gallium(III) nitride, phosphorus dopant on a nitrogen site, C3v-symmetric defect, net charge 0 by HSE06 at r²SCAN's lattice => mean P–Ga distance (defect P to 4 Ga neighbours) 2.204 Å